DFT results

fluorinated monoclinic HfO2(-111), with 18.3 F per nm², reaction Hf(hfac)* + 3 F* → Hf vacancy + HfF3(hfac)(g) at a top Hf atom (originally bonded to 6 F; already out on the surface, 6.3 Å from its lattice site), in a rebuilt form of the surface, 1.31 nm² cell
functional: r²SCAN+rVV10
remark: not checked against measurements; the surface has many rebuilt forms, and lower ones may exist; the surface is metastable, as it has a lower form
desorption energy of the etch product: 2.98 eV